formula, space group, case, method, remark, result
P8Te3, R-3m, -, "Meep, on r2SCAN+D4", -, WGP ER (λ = 248 nm) 25.7 dB; transmission of the wire grid at 248 nm 50 %
Ag6BiF12, R-3, -, "Meep, on r2SCAN", -, WGP ER (λ = 248 nm) 3.8 dB; transmission of the wire grid at 248 nm 73 %
GeNTi2, P6_3/mmc, "gap: HSE06, wavelength: 248, period: 100, width: 30, height: 150", "Meep, on PBEsol", -, WGP ER (λ = 248 nm) 35.3 dB; transmission of the wire grid at 248 nm 44 %
CaO2V, R-3m, -, "Meep, on r2SCAN with the gap of HSE06", -, WGP ER (λ = 248 nm) 13.8 dB; transmission of the wire grid at 248 nm 47 %
AgCuNiO4Sn, P2/m, -, "Meep, on r2SCAN with the gap of HSE06", -, WGP ER (λ = 248 nm) 34.7 dB; transmission of the wire grid at 248 nm 44 %
AgAuCd2, Fm-3m, -, "Meep, on r2SCAN", -, WGP ER (λ = 248 nm) 8.2 dB; transmission of the wire grid at 248 nm 33 %
CdCuPd2, P4/mmm, -, "Meep, on r2SCAN", -, WGP ER (λ = 248 nm) 19.2 dB; transmission of the wire grid at 248 nm 42 %
InLaTl2, P4/mmm, -, "Meep, on r2SCAN", -, WGP ER (λ = 248 nm) 20.8 dB; transmission of the wire grid at 248 nm 48 %
I12MnTb7, R-3, -, "Meep, on r2SCAN with the gap of HSE06", -, WGP ER (λ = 248 nm) 19.1 dB; transmission of the wire grid at 248 nm 54 %
BaLa2MnS5, I4/mcm, -, "Meep, on r2SCAN with the gap of HSE06", -, WGP ER (λ = 248 nm) 35.1 dB; transmission of the wire grid at 248 nm 43 %
AgInTe2, I-42d, "gap: own, wavelength: 248, period: 100, width: 30, height: 150", "Meep, on r2SCAN+rVV10", -, WGP ER (λ = 248 nm) 32.9 dB; transmission of the wire grid at 248 nm 44 %
Co4FeGa, C2/m, -, "Meep, on r2SCAN", -, WGP ER (λ = 248 nm) 19.7 dB; transmission of the wire grid at 248 nm 43 %
CuCrSnS4, P4122, "gap: HSE06, wavelength: 248, period: 100, width: 30, height: 150", "Meep, on r2SCAN with the gap of HSE06", -, WGP ER (λ = 248 nm) 31.1 dB; transmission of the wire grid at 248 nm 46 %
GaMgPr, P-62m, -, "Meep, on r2SCAN", -, WGP ER (λ = 248 nm) 22.7 dB; transmission of the wire grid at 248 nm 47 %
IrO5V, C2/c, -, "Meep, on r2SCAN+U", -, WGP ER (λ = 248 nm) 24.6 dB; transmission of the wire grid at 248 nm 47 %
ordered Sr0.75Ca0.25SnO3, Pm, -, "Meep, on r2SCAN with the gap of HSE06", -, WGP ER (λ = 248 nm) 5.1 dB; transmission of the wire grid at 248 nm 80 %
As8Se3, R-3m, -, "Meep, on r2SCAN+D4", -, WGP ER (λ = 248 nm) 24.9 dB; transmission of the wire grid at 248 nm 53 %
CuMnO3SSr2, P4/nmm, -, "Meep, on r2SCAN", -, WGP ER (λ = 248 nm) 19.3 dB; transmission of the wire grid at 248 nm 53 %
Sc2Zn, Pnma, -, "Meep, on r2SCAN", -, WGP ER (λ = 248 nm) 14.9 dB; transmission of the wire grid at 248 nm 40 %
Ba2GdCu3O6, P4/mmm, -, "Meep, on r2SCAN+U with the gap of HSE06", -, WGP ER (λ = 248 nm) 9.0 dB; transmission of the wire grid at 248 nm 72 %
Pb2CoWO6, C2/m, "gap: HSE06, wavelength: 248, period: 100, width: 30, height: 150", an index that was given by hand, with an index that was given by hand, WGP ER (λ = 248 nm) 34.3 dB; transmission of the wire grid at 248 nm 44 %; Re(ñ) of the film at 248 nm 2.71; film extinction coefficient at 248 nm 1.25
BaCuO2, Cmcm, -, "Meep, on r2SCAN with the gap of HSE06", -, WGP ER (λ = 248 nm) 5.8 dB; transmission of the wire grid at 248 nm 58 %
Sn3SbTe2, Immm, -, "Meep, on r2SCAN+rVV10", -, WGP ER (λ = 248 nm) 8.6 dB; transmission of the wire grid at 248 nm 34 %
orthorhombic As2Ni3O8, -, "gap: G0W0, wavelength: 248, period: 100, width: 30, height: 150", "Meep, on r2SCAN+U with the gap of VASP's G0W0 from r2SCAN", -, WGP ER (λ = 248 nm) 8.0 dB; transmission of the wire grid at 248 nm 75 %